Computed values

tetragonal PbCdZn2Se4 (I-4) by PBEsol -> hole conductivity effective mass (directional harmonic mean) 0.660 m₀, Voigt–Reuss–Hill shear modulus 7.88 GPa, VRH Young's modulus 22.49 GPa, elastic tensor component C11 67.51 GPa, elastic tensor component C12 47.03 GPa
Rb2ZrCl4Br2 (C2/m), (010) surface, 3.6 Å film by HSEsol -> CBM depth below vacuum 3.1 eV
Ge5S2Se2Te (Cm), (010) surface, 7.8 Å film by rev-vdW-DF2 -> γ_surf 0.4 J/m^2
MnIr2Ni6 (P-1), (001) surface, 21.6 Å film by vdW-DF-C09 (remark: not the ground state; doubtful) -> E_vac − E_F 4.6 eV
SnSi2Ge3 (Pmm2), neutral Si vacancy (next to 2 Si and 2 Sn), 24-atom cell by r2SCAN+SOC -> calculated occupied-unoccupied gap 0.000 eV
CaTlI3 (P21/m), sheet, 4 layers by HISS+SOC -> valence band maximum below the vacuum level 6.5 eV
hexagonal La6AlTe2(10-10) surface (P-62m), 22.4 Å thick by PBEsol -> γ_surf 0.8 J/m^2
tetragonal LaHf2Pd9 (P4/mmm), neutral La antisite on the Pd site (site 3 of 4), 24-atom supercell, elemental reference states by r²SCAN -> energy of formation 4.5 eV
TiMoSn (I4/mmm) by r²SCAN -> volume 19 Å³ per atom
rhombohedral In4PSb3(11-20) surface (R3m), 9.0 Å thick by r²SCAN -> γ_surf 0.4 J/m^2
Ta2CrC3 (P-3m1), Hf substituting for Cr, 1 in 8 by SevenNet-0 (machine-learned potential) -> substitution energy E_sub -1.9 eV
triclinic Pt4SnGe3Se4 (P1) by PBEsol (remark: doubtful: the gap is so narrow that the bands may be inverted) -> electron band mass 0.17 m₀